compound & space group & system & method & result \\
\hline
In2Ga2PSb3 & P3m1 & uniaxial [0001] strain of -1.6% & DFT-PBEsol & elastic strain energy 2.179 meV/atom; uniaxial stress (tension positive) -1.498 GPa \\
Na2Hf3ZrN6 & Cm & - & DFT-PBEsol & arithmetic mean of the Voigt and Reuss shear moduli 90.53 GPa; modulus of elasticity (Hill average) 223.9 GPa; highest zone-center phonon frequency of the computed cell 669.3 cm^-1; alloy formation enthalpy from the P-3m1 parent compounds NaHf2N3 and NaZr2N3 0.541 meV/atom; ν_VRH 0.237; longitudinal sound velocity v_l (polycrystalline) 5.599 km/s \\
TaMo2N3 & R32 & - & RPA@r²SCAN & enthalpy of formation -0.62 eV atom⁻¹ \\
L1₂-ordered Pd3Ag & - & - & EAM (force field) & minimum optical phonon frequency ω_min at the Γ point (imaginary modes negative) 126.8 cm^-1 \\